Computed values

compound, symmetry, case, theory, result, lab value
PdCd3, Pm-3m, -, WC, DOS within ~0.2 eV of EF 0.305 states/eV per atom, -
FePt, Pm-3m, cell parameters taken from FeNi, DFT (r2SCAN), calculated electronic band gap 0.00 eV, "unstrained FePt (P4/mmm): band gap = 0 eV (metallic, no gap)"
CuPt-ordered InGaSb2, R3m, -, DFT (PBEsol), relative energy E_rel (reference: P-4m2 ordering) 5.677 meV/atom, -
Se, C2/m, 4.5 GPa, hybrid DFT (HSE06), calculated electronic band gap 0.00 eV, Se (P3121) at ambient pressure: band gap = 1.8 eV (298 K)